Calculated properties

PH3 adsorbed on Co(0001), with a full layer of H in fcc hollows, coverage 1.19 per nm², intact
functional: vdW-DF2
shortest bond from adsorbate P to surface Co: 2.35 Å